| formula | space group | system | functional | remark | result |
|---|---|---|---|---|---|
| reduced-density amorphous InGaZnO4 (ρ = 5.24 g cm⁻³) | - | O atom (neighbours Ga at 1.90 Å (which has 4 O), Ga at 1.96 Å (3 O), Ga at 1.99 Å (4 O); 2.03 Å from the defect) at an O vacancy (charge 0; the missing O was bonded to 2 Ga and 1 Zn; nearest metals Ga at 1.7 Å, Ga at 1.8 Å, Zn at 1.9 Å, Zn at 2.9 Å and Zn at 3.6 Å) | DFT (r2SCAN) | such values missed their lab check; a learned potential made the glass; the sign means little, as η is near 1 | nuclear quadrupole coupling constant C_Q of ¹⁷O -6.00 MHz; EFG asymmetry parameter η 0.91 |
| bare Cu(111) | - | reaction Ru(EtCp)2 → C14H17Ru* + H* (by C-H scission; Ru(EtCp)2 = bis(ethylcyclopentadienyl)ruthenium) at a full inhibitor layer of diethyl sulfide (bound by Et2S → C4H9S* + ½ H2; 2.7 per nm²), less one molecule per cell,, 1.48 nm² cell | rev-vdW-DF2//r²SCAN+rVV10 | not checked against measurements; the inhibitors move aside, over an unknown barrier | ETS relative to the separated reactants 0.70 eV; surface reaction barrier starting from the adsorbed state 1.55 eV; change in transition-state energy due to the inhibitor (inhibited − uninhibited, most favorable site on each) 0.36 eV; E(adsorbed products) − E(separated reactants) -0.15 eV |
| surface reaction HBr_ads + O_ads → OH_ads + Br_ads on W(110) | - | - | optB88-vdW//rev-vdW-DF2 | the same calculation in rev-vdW-DF2 missed its lab check; no saddle, as the path falls straight to the products; the top lies below the separated reactants or products | maximum energy along the proposed reaction path, relative to the separately adsorbed reactants -0.10 eV |
| (101) surface of α-cristobalite SiO2 bearing 2.4 trimethylsiloxy and 2.4 OH groups per square nanometer | - | surface Si atom (bonded to O and 2 C, and to O of the adsorbate; 1.2 Å below the adsorbate-free surface's top heavy atom) beside reacted butanal (turned into C5H11O (with CH3 from the slab, on Si)), surface coverage 0.61 nm⁻² | r²SCAN on r²SCAN+rVV10 geometries | one of several forms of this termination; other products may be lower | Bader charge on Si in the ground state 3.01 e; Bader charge of Si with the core hole (hole charge included) 2.62 e |
| pseudomorphic V overlayer on clean MgO(100) | - | - | r²SCAN+rVV10 | this method missed its lab check on wetting | energy cost per film atom of growing monolayer 1 from strain-free bulk metal (negative when wetting is favoured) 1.69 eV; energy change per atom on transferring metal from its unstrained bulk to monolayer 2 0.08 eV; energy change per atom on transferring metal from its unstrained bulk to monolayer 3 -0.04 eV; formation energy of the first monolayer per unit area, from the bulk metal and the bare substrate 3.07 J m-2; binding energy per atom of the first monolayer relative to free atoms (positive = bound) 3.22 eV |
| the reaction SiBrCl* → SiCl* + Br* on Si-terminated C49-TiSi2(021) (axes a < c < b) | - | - | RPBE//rev-vdW-DF2 | the surface itself rearranges; no saddle, as the path falls straight to the products | energy of the highest point on the proposed path relative to the adsorbed reactant 0.34 eV |
| Si | - | point defect Ti(i), spin magnetic moments of 3 and 2 μB in charge states +1 and 0, respectively | DD-r²SCAN | this level is far from its measurements | mass-weighted displacement ΔQ between charge states +1 and 0 0.66 amu^½ Å; largest atomic displacement between the +1 and 0 charge states 0.03 Å |
| gas-phase reaction Zr(OMe)4 → Zr(OMe)3 + OMe | - | - | r²SCAN-D4//PBE0-D3(BJ) | not checked against measurements | bond dissociation enthalpy, ΔH_298 442.7 kJ mol⁻¹ |
| hexagonal La2O3 | No. 164 | nearest-neighbor V(O)–V(La) pair, charge -2, spin 1/2, on the O site with 4 La at a mean 2.39 Å, about Cs symmetry, nucleus: O with 6 La at 2.65 to 2.88 Å, 5.11 Å from the atom with the most spin | DD-PBE0 on HSE06 geometries | - | isotropic hyperfine interaction with the oxygen-17 nucleus -3.24 MHz; ¹⁷O anisotropic hfi parameter (A∥ − a)/2 -1.31 MHz; CQ(¹⁷O) 0.84 MHz; net unpaired spin inside the atomic Voronoi polyhedron 0.034 electrons |
| amorphous HfO2 surface with an OH density of 6.7 nm⁻² | - | bis(ethylcyclopentadienyl)ruthenium adsorbed on a full inhibitor layer of aniline (bound by aniline + OH* → C6H6N* + H2O; 4.2 per nm²), 1.19 nm² of surface per supercell | transition-state theory on optB88-vdW//r²SCAN+rVV10 | not checked against measurements; one patch of a glass that a learned potential made; with estimated vibrations | Ea(molecular desorption, 250 °C) in the Arrhenius rate law 0.89 eV; log10 of the rate coefficient for molecular desorption in s⁻¹ at 150 °C 7.6; log10 of the rate coefficient for molecular desorption in s⁻¹ at 250 °C 9.6; log10 of the rate coefficient for molecular desorption in s⁻¹ at 350 °C 11.0 |
| aqueous transformation of the reactants HCl and In(OH)2(OInF2(H2O))(H2O) into the products InF2Cl(H2O) and In(OH)3(H2O) | - | in pure water, 1 M undissociated molecules, continuum solvation only | PBE0-D3(BJ)/SMD//B3LYP-D4 | checked against only a few measurements | free-energy change ΔG from reactants to products at 25 °C -39.9 kJ mol⁻¹ |
| adsorbed NF3 on bare Ti(0001) | - | molecular adsorbate, areal density 0.84 nm⁻² | r²SCAN+rVV10 | the slab's magnetism is unchecked; the slab's magnetism is probably much exaggerated; at best metastable, as a reacted form is lower in r2SCAN+rVV10; some Bader basins are ill defined | net Bader charge of the adsorbate -0.17 e |
| amorphous In-Ga-Zn oxide (In:Ga:Zn = 1:1:4) | - | Ga atom (bonded to 4 O; 3.27 Å from the defect) at interstitial H (charge -1; as H on metal; nearest metals Zn at 1.7 Å, In at 2.0 Å, Zn at 2.4 Å, Zn at 3.1 Å and Ga at 3.3 Å) | HSE06 on r²SCAN geometries | such values missed their lab check; a learned potential made the glass; usually not the lowest form at this charge; the sign means little, as η is near 1 | ⁷¹Ga C_Q -16.5 MHz |
| gas-phase reaction e + BiF3 → BiF2 + F⁺ + 2e | - | - | PBE0-D3(BJ)//ωB97X-D3(BJ) | not checked against measurements | 0 K thermochemical limit for the reaction 21.73 eV |
| aqueous cleavage of the Si-N bond of SiCl(OH)2-NHSiH3 (a cluster model of nitride with leftover Cl) by water (helped by H3PO4) | - | microsolvated by 3 extra waters, 1 mol/L etchant, associative route | LC-ωPBE-D3(BJ)/SMD//B3LYP-D4 | this method missed its lab check; the change with temperature is unreliable; ωB97M-V's Si-N barriers are far below those from measured etch rates | log10 of the pseudo-first-order Eyring rate constant per bond in s⁻¹ at 80 °C and 1 mol/L etchant 4.0; log10 of the pseudo-first-order Eyring rate constant per bond in s⁻¹ at 160 °C and 1 mol/L etchant 3.7 |
| the gas-phase dissociative electron attachment e⁻ + RuCpH → RuCp + H⁻ | - | - | CCSD(T)//ωB97X-D3(BJ) | not checked against measurements; some of this molecule's thresholds have a large triples correction | 0 K thermochemical limit for the reaction 2.57 eV |
| amorphous In-Ga-Zn oxide (In:Ga:Zn = 5:1:3) | - | O atom (bonded to 1 In, 1 Ga and 2 Zn; to 1 Ga and 2 Zn without the defect; 2.46 Å from the defect) at interstitial H (charge -1; as a hydroxyl; nearest metals Zn at 2.4 Å, Zn at 2.4 Å, In at 2.7 Å, In at 2.7 Å and Ga at 2.7 Å) | HSE06 on r²SCAN geometries | such values missed their lab check; a learned potential made the glass; it may ionize in a larger cell; metals trap two of the electrons, and in HSE06 such forms are almost never as stable as charge +1 | nuclear quadrupole coupling constant C_Q of ¹⁷O -3.07 MHz |
| polar Pca2₁ phase of Hf0.5Zr0.5O2 with 6.25 cat.% Ba and compensating vacancies on 3.12% of O sites | - | (001) film, +2% biaxial strain, one Hf15Zr15Ba2O62 SQS | DFT (r2SCAN) | not checked against measurements | lattice parameter a 5.419 Å; unit-cell parameter b 5.152 Å; c-axis length 5.087 Å |
| α-Si3N4 | No. 159 | point defect Sn(Si), 6c site, 4-fold coordinated by nitrogen, average site–N distance 1.74 Å | DD-RSH-CAM | - | E(0/2−) - E_VBM 5.31 eV; E_CBM - E(0/2−) 1.94 eV |
| reaction Pd(O2CH)2(g) + e⁻ → Pd(O2CH)⁺(g) + O2CH⁻(g) + e⁻ | - | - | PBE0-D3(BJ)//ωB97X-D3(BJ) | not checked against measurements | 0 K thermochemical limit for the reaction 8.96 eV |
| gaseous B(OH)2 | - | name: dihydroxoboron | CCSD(T)//ωB97X-D3(BJ) | not checked against measurements | vertical ionisation energy (VIE) 8.46 eV; adiabatic ionization potential 6.81 eV; vertical electron affinity EA_v 0.36 eV; adiabatic electron affinity Eea 0.56 eV; negative-ion vertical detachment energy 0.85 eV |
| polar orthorhombic (Pca21) HfO2 with Ba on 3.12% of the cation sites and compensating vacancies on 1.56% of the O sites | - | (111) film at +3% biaxial strain, one quasi-random Hf31BaO63 cell | r²SCAN+rVV10 | not checked against measurements | mean strain-clamped static permittivity, electronic plus ionic 26.1; static dielectric constant perpendicular to the film plane at constant strain 23.0; mean optical dielectric constant 4.68; κ along the long axis a (static, fixed strain) 21.0; ε22^S (static) 27.3; static dielectric constant along the polar c axis at fixed strain 30.0 |
| 4H-SiC | No. 186 | nearest-neighbor O(i)–C(i) pair, 4H polytype, charge -1, spin 1/2, about Cs symmetry, nucleus: O with 1 C at 1.42 Å and 3 Si at 1.93 to 1.94 Å, part of the defect, 2.22 Å from the atom with the most spin | hybrid DFT (HSE06) | - | isotropic hyperfine interaction with the oxygen-17 nucleus 1.94 MHz; ¹⁷O anisotropic hfi parameter (A∥ − a)/2 -0.98 MHz; CQ(¹⁷O) -8.40 MHz; EFG asymmetry parameter η 0.10; net unpaired spin inside the atomic Voronoi polyhedron 0.004 electrons; integrated p spin density inside the atomic PAW sphere 0.002 electrons |
| reaction ring-C6* → chain-C6* on Al/Sc-terminated Al3Sc(111) | - | chain-C6: a chain of bare carbon atoms, ring-C6: a ring of bare carbon atoms | harmonic transition-state theory on rev-vdW-DF2 | this method missed its lab check on barriers | 200 °C forward rate constant, log10(k/s⁻¹) -0.9; 300 °C forward rate constant, log10(k/s⁻¹) 1.7; 400 °C forward rate constant, log10(k/s⁻¹) 3.6; log10 of the reverse rate coefficient in s⁻¹ at 300 °C 6.8 |